Calculated properties

compound & space group & system & method & result \\
\hline
rucklidgeite (Bi₂PbTe₄) & - & 2D sheet, 1L & HSE & electron affinity 4.29 eV \\
Sr₂NF(11-20) & R-3m, No. 166 & d_slab = 7.6 Å & GGA-PBE & surface energy σ 0.82 J/m2 \\
zinc-blende Sn₀.₅Ge₀.₅ & - & - & GGA-PBE & electronic density of states near the Fermi level (within about 0.4 eV) 0.047 states/eV per atom \\
ordered Mo₀.₅W₀.₅O₃ & P4mm, No. 99 & - & r²SCAN & a 5.296 Å; c-axis length 4.013 Å \\